First-principles data

* W diffusion along the coincidence interface of Mo(110) with Si-terminated 3C-SiC(111), domain-matched at 6:5 surface unit cells, 19.5° twist, SiC carrying strains of 2.3% and 0.2%: DFT-PBEsol (remark: the same calculation in r2SCAN missed its lab check; an idealized interface) segregation energy, E_seg, with respect to the most stable bulk site in Mo (negative for attraction) 0.00 eV
* N1 Ta1 (space group P-6m2, No. 187), freestanding 1.3-nm-thick (0001)-oriented thin film, 9 atomic layers, Ta-terminated on both sides, ordered F adlayer of 6.7 atoms/nm² on the top surface, T = 300 K, transport along [1-100]: PBEsol on rescaled r2SCAN geometries (remark: not checked against measurements; a slightly lower magnetic state may exist; for the clean film: functionals differ widely on its moments) ballistic conductance relative to the clean film along the same crystal direction 0.626
* bare WC(0001), ending in W, ordered monolayer of the phosphonic acid C4H11O3P (R-PO(OH)2 → RPO3H* + ½ H2, R = butyl): optB88-vdW on rev-vdW-DF2 geometries (remark: not checked against measurements; a small difference, which magnifies errors) incremental reaction energy per added molecule (3.42 → 3.90 nm⁻², negative if exothermic) -4.3 eV, incremental reaction energy per added molecule (3.90 → 4.55 nm⁻², negative if exothermic) -4.5 eV
* inward diffusion of Cl at the Al-terminated Al3Ti(110) surface, 1.4 Cl atoms/nm², from its most stable site on the surface to that 2.15 to 5 Å deep: BEEF-vdW on rescaled rev-vdW-DF2 geometries (remark: not checked against measurements; the saddle leads to a state with a displaced host atom) overall activation energy (no ZPE) 5.91 eV
* BaZrO3 perovskite (1 Al replacing Zr, 1 H interstitial, 8-f.u. cell), zero-stress geometry in P1, lowest-energy atomic arrangement found, axes chosen so that apc ≤ bpc ≤ cpc: DFT-PBEsol (remark: the same calculation in PBEsol on the r2SCAN+rVV10 structure missed its lab check) electronic dielectric constant along a 4.83, ε∞ along b 4.84, ε∞ along c 4.80
* added Ag atom in organosilicate glass (SiCOH), methyl-to-silicon ratio 2:3, averaged over the lowest-energy site in each cell: r2SCAN+rVV10 on r2SCAN geometries (remark: not checked against measurements; the glass is a bond-switching model) trap level Et − Ev (+1/0) 3.81 eV, trap level Et − Ev (0/-1) 4.55 eV
* wurtzite BeO (space group P63mc, No. 186), B_Be–v_Be center, charge -1, atom: O with 1 B at 1.42 Å and 2 Be at 1.62 Å, 1.4 Å from the defect: HSE06 ΔSCF on r2SCAN geometries (remark: such values missed their lab check) change in oxygen 1s binding energy from its perfect-crystal value -0.70 eV
* cubic diamond (C), Mg_C–Sn_C center, energetically preferred configuration in each charge state: DFT-HSE06 relaxation volume in charge state 0 22.3 Å3, rate of change of formation energy with (001) in-plane biaxial tensile strain at charge 0 -1151 meV/%, strain derivative of the defect formation energy for uniaxial stress along [110] (tensile strain positive), charge state 0, minimum over defect orientations -735 meV/%, highest slope of formation energy vs. tensile strain among defect orientations, uniaxial stress along [110], charge 0 -405 meV/%
* clean (100) surface of germanium with p(2×2) ordering of buckled dimers, Ga atom (in C4H10Ga; bonded to 2 C, and to 2 Ge of the surface) of reacted GaEt3 (split into C4H10Ga (on Ge) and C2H5 (on Ge)), surface concentration Γ = 0.78 nm⁻²: r2SCAN+rVV10 (remark: other products may be lower) shortest Ga–C bond 1.98 angstrom, longest Ga–C bond length 1.99 angstrom, min. Ga-Ge bond length (to surface) 2.61 angstrom, length of the longest bond from gallium to surface germanium 2.68 angstrom, z − z(top heavy atom of the adsorbate-free surface) 1.5 angstrom
* In-site vacancy near the interface of HfO2 atop In-terminated InAs(001), 3.5 Å into the InAs from interface 2, the lower cation-terminated (001) face of InAs against HfO2, at a site bonded to 4 As, Fermi level at the VBM of InAs, against tetragonal In: DFT-r2SCAN (remark: one site in one model; a nearby site is lower; a lower state of another sort isn't counted; not checked against measurements) formation energy (q = -3) 4.03 eV
* monoclinic HfO2 (space group P21/c, No. 14), Ti_Hf–N_i center, charge +1, atom: N with 2 O at 1.44 to 1.48 Å, 1 Ti at 2.01 Å and 2 Hf at 2.64 to 2.94 Å, part of the defect: HSE06 ΔSCF on r2SCAN geometries (remark: such values missed their lab check) N 1s core-level shift with respect to N_O in the -1 charge state 5.81 eV
* Si (space group Fd-3m, No. 227), Te_Si at the 90° Shockley partial, Burgers vector 1/6⟨112⟩, line along ⟨110⟩, glide plane (111), core structure: glide set, with the single-period reconstruction, one defect per 15.4 Å of line: DFT-r2SCAN nearest-neighbor distance of Te at the dislocation core, charge state 0 2.56 angstrom, Löwdin Q(Te), core site, charge state 0 0.36 e, distance from the dislocation core center to the most stable site, q = 0 1.1 angstrom, excess Voronoi volume of its most stable site in the clean dislocation core, for charge state 0 0.0 %
* beta-Si3N4 (0001) surface bearing 6.0 NH2 and 6.0 NH per nm², etch step (*N)2(*NH)Si(NH2) + HF(g) + MeOH(g) → (*N)2(*NH)SiF + CH3OH(g) + NH3(g) (HF replacing NH2, with MeOH as the proton's relay), lateral cell area of 1.50 nm²: ωB97M-V//r2SCAN+rVV10 with a CCSD(T) cluster correction (remark: r2SCAN+rVV10 missed its lab check on barriers; other bonds change too) intrinsic activation energy (relative to the adsorbed reactant) 1.05 eV
* wurtzite AlN (space group P63mc), Ni on Al's site, charge -2, spin 1/2, about Cs symmetry, nucleus: Al with 4 N at 1.83 to 1.91 Å, 3.1 Å from the atom with the most spin, mean of 2 alike: r2SCAN on HSE06 geometries (remark: the isotropic part lacks core polarization) a_iso(²⁷Al) 5.13 MHz, axial part b of the aluminum-27 hyperfine interaction (A∥ = A_iso + 2b) 0.61 MHz
* amorphous indium-zinc oxide (1:2 In:Zn), 12 non-hydroxyl O atoms (those within 4 Å of the defect) at interstitial H (charge -1; as a hydroxyl; nearest metals Zn at 2.3 Å, Zn at 2.4 Å, In at 2.8 Å, Zn at 3.0 Å and In at 3.0 Å): DFT-r2SCAN (remark: not checked against measurements; a learned potential made the glass; it may ionize in a larger cell; metals trap two of the electrons, and in HSE06 such forms are almost never as stable as charge +1; without the cell's charged background, about 0.2 eV higher per unit of positive charge) average initial-state O 1s core-level binding energy shift relative to the same atoms in the defect-free structure 0.02 eV
* reaction Ni(CH2CHCH2)(Cp)* → Ni(CH2CCH2)(Cp)* + H* on Ni-terminated δ-Ni2Si(100) (axes b < a < c) precovered with 5.7 CH3 per nm², simulation cell of 1.05 nm² in the surface plane: harmonic transition-state theory on RPBE//rev-vdW-DF2 (remark: the layer rearranges into a higher form than its reference, and a lower one may exist; any barrier to entering the layer is left out; may be too fast, as any rise to the separated fragments isn't counted) log10 of the reactive uptake coefficient at 300 °C, excluding site blocking by the layer -17.4
* amorphous Ta2O5 with 4.7 OH/nm², reaction O-H* + O-TiCl3* → (O)2TiCl2* + HCl (later ligand exchange; following O-H* + TiCl4 → O-TiCl3* + HCl; the grafted Ti is bonded to two O and one OH of the surface), 1.27 nm² slab cell: transition-state theory on ωB97M-V//r2SCAN+rVV10 (remark: r2SCAN+rVV10 missed its lab check on barriers; may be largely strain; one patch of a glass that a learned potential made) log₁₀ of the first-order rate constant for barrier crossing at 100 °C, in s⁻¹ 1.0, log₁₀ of the first-order rate constant for barrier crossing at 200 °C, in s⁻¹ 3.5, log₁₀ of the first-order rate constant for barrier crossing at 300 °C, in s⁻¹ 5.0, log₁₀ of the first-order rate constant for barrier crossing at 400 °C, in s⁻¹ 6.1
* near-interface Si dangling bond (back bonds: 2 Si, 1 O) in Al2O3 on Si(001), 0.6 Å into the Si from interface 1, the upper (001) face of Si against Al2O3, total charge 0, reaction: Si• + H2S → Si-SH + H: DFT-HSE06 (remark: one path at one site in one model; the bonds that change differ from those named; the released atom ends up bonded, not free; only one step of a longer route, starting from an intermediate; not checked against measurements) back-reaction barrier, Eb,rev 0.24 eV
* a-InGaZnO (In:Ga:Zn = 3:2:1), Zn atom (bonded to 4 O at 1.89 to 2.21 Å), defect-free, melt-quenched sample 3: HSE06 on r2SCAN geometries (remark: such values missed their lab check; a learned potential made the glass) ⁶⁷Zn quadrupolar coupling constant C_Q 44.6 MHz
* As dangling bond (backed by two Ga) with added SH near the interface of Al2O3 on As-terminated GaAs(001), 0.7 Å beneath the top (001) surface of GaAs, As-terminated, in contact with Al2O3, interface 1: DFT-r2SCAN (remark: one site in one model; shallow levels aren't counted; a lower structure may be missing; the passivant doesn't stay bonded at the defect; the defect moves or rebonds away from this site) lowest-energy charge state over the entire GaAs bandgap 0.00 e
* dissociation of adsorbed SiBr3N(CH3)2 into adsorbed N(CH3)2 and SiBr3 on the Si-terminated Mo5Si3(110) surface: harmonic transition-state theory on rev-vdW-DF2 (remark: this method missed its lab check on barriers; only an estimate, as no saddle converged; further bonds break past the saddle) log10 of the forward rate constant in s⁻¹ at 200 °C 13.0, log10 of the forward rate constant in s⁻¹ at 300 °C 13.1, log10 of the forward rate constant in s⁻¹ at 400 °C 12.9, log10(k_rev/s⁻¹) at 300 °C, per site at unit coverages 0.4, log10 of the probability of reaction per surface impingement from the gas at 300 °C -0.2
* a-InGaZnO (In:Ga:Zn = 2:1:2), Zn atom (with a share of the trapped electrons; neighbours O at 1.95, 2.00 and 2.24 Å; nearest metal In at 2.56 Å; 4.37 Å from the defect) at interstitial H (charge -1; as a hydroxyl; nearest metals Zn at 2.4 Å, Zn at 2.5 Å, In at 2.7 Å, In at 2.9 Å and In at 3.0 Å): DFT-r2SCAN (remark: such values missed their lab check; a learned potential made the glass; it may ionize in a larger cell; metals trap two of the electrons, and in HSE06 such forms are almost never as stable as charge +1; includes a lasting rearrangement of the glass) ⁶⁷Zn quadrupolar coupling constant C_Q 21.2 MHz, ηQ 0.09
* amorphous In-Ga-Zn oxide (In:Ga:Zn = 2:3:1), O atom (bonded to 2 In and 1 Ga at 1.86 to 2.14 Å) (the 2nd highest in coupling of 3 such), defect-free, quenched sample 3: DFT-r2SCAN (remark: such values missed their lab check; a learned potential made the glass) ¹⁷O quadrupole coupling constant (C_Q) 4.38 MHz, ηQ 0.54
* amorphous Al2O3 layer between (001)-oriented TaN electrodes with an additional 4.8 oxygen atoms per square nanometre, Al atom (bonded to 1 F at 1.71 Å and 3 O at 1.75 to 1.79 Å; bonded to the added F; 3.5 Å into the amorphous Al2O3 from the electrode's outer plane) at interstitial F (2.0 Å into the amorphous Al2O3 from the electrode's outer plane) in a stack: LAK ΔSCF on r2SCAN geometries (remark: atoms' shifts narrowly missed their lab check; one small model of the interface; the stack has a lower, rebuilt form; the shift's zero is unsure by a few tenths of an eV; the frozen core made Al's shifts 12% off in test molecules) Al 2p core-level shift relative to the mean binding energy 3 to 5.5 Å from the metal in defect-free amorphous Al2O3 0.63 eV
* zinc blende GaAs (space group F-43m, No. 216), point defect F_As, total spin moment of 1 μB in the +1 charge state and 0 μB in the 0 charge state: DFT-HSE06 (remark: one charge is never the lowest (negative U); it has rearranged away from the named sites; one vibration describes it poorly; such values missed their lab check) ħΩ (charge +1, +1/0 configuration coordinate) 9 meV, Huang–Rhys factor on the q = 0 potential energy surface, starting from the q = +1 structure 57, ħΩ (charge 0, +1/0 configuration coordinate) 15 meV, PL FWHM (0 K, electron capture, initial charge +1) 0.13 eV
* N1 V1 (space group P-6m2, No. 187), vacancy-mediated migration of silicon, substituting for V, as a complex with a vacant V site: optB86b-vdW on r2SCAN geometries (remark: not checked against measurements; a structure wasn't relaxed in its final electronic state; activation energies built on it missed their lab check) in-plane migration barrier, (001) plane 2.83 eV, upper bound on the migration barrier for three-dimensional diffusion 3.29 eV, E_saddle,max (solute hops) − E_min (solute–vacancy pair) 0.85 eV
* ordered Hf0.5Zr0.5O2 (space group Pc, No. 7), Ga_Hf–Ga_Hf center, polar orthorhombic phase, Hf and Zr in alternate (001) planes, charge -2, atom: Ga with 6 O at 1.92 to 2.26 Å, part of the defect: r2SCAN ΔSCF (remark: such values missed their lab check, which had only other elements) Ga 2p core-level shift with respect to Ga_Hf in the -1 charge state -0.43 eV, initial-state term of ΔEB(Ga 2p) (reference: Ga on the Hf site, defect charge -1) -0.45 eV, final-state screening term in ΔEB(Ga 2p) relative to Ga_Hf(q = -1) 0.02 eV
* amorphous In-Ga oxide (In:Ga = 1:5), In atom (bonded to 5 O; 3.95 Å from the defect) at interstitial H (charge +1; as a hydroxyl; nearest metals Ga at 2.3 Å, Ga at 2.5 Å, In at 2.5 Å, Ga at 2.6 Å and Ga at 3.0 Å): DFT-r2SCAN (remark: not checked against measurements; a learned potential made the glass; without the cell's charged background, about 0.2 eV higher per unit of positive charge; with the core hole its sign may differ) In 1s BE shift (initial state only) vs. mean In BE of the defect-free film -0.17 eV, ΔEB(In 1s, initial state) with respect to the same site in the defect-free cell -0.05 eV
* initially bare Rh(111), after adsorbing 5.4 S per nm², 0.75 nm² cell: r2SCAN+rVV10 (remark: from a provisional projection; r2SCAN+rVV10's magnetism here may be an artefact) ICOHP_avg,before of retained Rh–Rh back bonds for surface Rh that ends up bonded to 1 added S -1.27 eV, ICOHP_avg,after of retained Rh–Rh back bonds for surface Rh coordinated by 1 added S -1.15 eV
* 4H-SiC (space group P63mc, No. 186), Mg_Si–O_i center, 4H polytype, charge -1, spin 1/2, on the quasi-cubic site of Si, about Cs symmetry, nucleus: C with 4 Si at 1.86 to 1.90 Å, 2.83 Å from the atom with the most spin, mean of 2 alike: DFT-HSE06 smallest-magnitude principal value of the ¹³C hyperfine tensor 16.7 MHz, intermediate-magnitude principal value of the ¹³C hyperfine tensor 17.0 MHz, largest-magnitude principal value of the ¹³C hyperfine tensor 28.7 MHz, core-polarization contribution to the ¹³C isotropic hyperfine coupling constant -3.65 MHz
* amorphous InGaZnO4 (cooled at 3 K/ps), O atom (bonded to 3 In and 1 Ga; 2.95 Å from the defect) at an O vacancy with one H 3.4 Å away (charge -1; as H on metal; the missing O was bonded to 2 Ga and 2 Zn; the metals nearest to the vacant site are Zn at 1.3 Å, Zn at 1.6 Å, Ga at 2.3 Å, In at 2.8 Å and Ga at 3.2 Å): HSE06 on r2SCAN geometries (remark: such values missed their lab check; a learned potential made the glass; it may ionize in a larger cell; metals trap two of the electrons, and in HSE06 such forms are almost never as stable as charge +1) ¹⁷O quadrupole coupling constant (C_Q) -2.62 MHz
* gaseous SiMe3(hfac), name: (hexafluoroacetylacetonato)trimethylsilane: binary-encounter-Bethe (BEB) theory on Hartree-Fock orbitals with an ωB97M-V threshold (remark: not checked against measurements) ionization rate constant Kiz for Maxwellian electrons at Te = 2 eV 2.1e-16 m³/s, ionization rate constant Kiz for Maxwellian electrons at Te = 3 eV 2.2e-15 m³/s, ionization rate constant Kiz for Maxwellian electrons at Te = 5 eV 1.9e-14 m³/s, ionization rate constant Kiz for Maxwellian electrons at Te = 10 eV 1.3e-13 m³/s